Calculated properties

Q: What does r2SCAN meta-GGA give for LaPt2Au3 (space group P6/mmm) (spin-restricted)?
A: The bulk modulus B is 149 GPa.

Task: estimate the r²SCAN+rVV10 result for NiB2O4 (space group C2/c).
Answer: average volume per atom 7.6 Å^3/atom